Simulation summary

We ran HISS on RhCa2 in I4/mcm and found that its DOS within ~0.2 eV of EF is 0.448 states/eV per atom and its total energy with respect to the Fm-3m structure is -115.4 meV/atom.
We ran r²SCAN on SrLa2HfO6 in R-3 and found that its formation enthalpy is -3.7 eV atom⁻¹.
We ran HISS on GaNi2Ru in P4/mmm and found that its calculated Eg is 0.0 eV.
We ran PBEsol on Sr8Ir4Fe3Co in R3m (on the lattice of Sr8Ir4CoPt3) and found that its calculated Eg is 0.0 eV.
We ran r²SCAN on Ga2In3Sc2N7 in I4mm (at 2 GPa) and found that its mean atomic volume is 11 A^3/atom.
We ran PBEsol on Hg2Mg2Sr in I4/mmm (biaxial ε∥ = +2.4%, (100) plane) (remark: doubtful: the k-mesh, or the interpolation on it, may be too coarse) and found that its DOS within ~0.2 eV of EF is 0.548 states/eV per atom, its strain energy per atom is 0.858 meV/atom and its ⟨σ∥⟩ (tension positive) is -0.075 GPa.
When Cu2Co5Ru in P-6m2 is calculated with MACE-MPA-0 (machine-learned potential), the mean atomic volume is 12 A^3/atom.
When La2Mn2O5 in Pbam is calculated with PBEsol, the mean atomic volume is 12 A^3/atom.
We ran r²SCAN on MgCu4Zr in F-43m and found that its bulk modulus B0 is 128 GPa.
We ran PBEsol on NiAs-type SnPt in P63/mmc and found that its Debye temperature from elastic constants is 235.8 K.
We ran r²SCAN on CdAu2GeS4 in Pmn21 and found that its longest center-to-vertex distance in the Cd coordination polyhedron is 2.977 angstrom.
We ran r²SCAN on V2CoGa in Immm (+3.38% shear strain between [001] and [010]) and found that its nearest-neighbor distance averaged over all atoms is 2.472 angstrom, its shortest Ga–X distance (X in the first shell) is 2.473 angstrom and its longest center-to-vertex distance in the Ga coordination polyhedron is 3.004 angstrom.